Simulation summary

We ran r2SCAN meta-GGA on Sr2Cu4Ge3Sb (P-4m2) and found that its bare conduction-electron plasma energy E<sub>p</sub> is 4.53 eV, its minimum unscreened plasma energy over polarizations is 3.73 eV, its energy of the lowest plasmon mode is 13.50 eV, its negative of the ratio of the real to the imaginary part of the permittivity at 633 nm is 0.68, its fraction of incident sunlight absorbed by an opaque specimen is 38 % and its visible light transmittance of a 10 nm film is 52 %.